* ordered Hg0.5Zn0.5S [No. 31]: DFT (LDA) E_form -0.55 eV per atom
* Ca1 Cu2 Sn2 [No. 12]: DFT-PBEsol K_0 70 GPa